Task: estimate the DD-PBE0 on HSE06 geometries result for a complex of indium incorporated on the gallium sublattice and beryllium incorporated on the gallium sublattice in hexagonal GaN (charge 0, spin 1/2, about C1 symmetry, nucleus: Ga with 4 N at 1.93 to 1.96 Å, 1.94 Å from the atom with the most spin) (remark: the isotropic part lacks core polarization).
Answer: A_iso(⁶⁹Ga) -91.8 MHz and axial hyperfine coupling constant b of ⁶⁹Ga (with A∥ = a + 2b) -0.80 MHz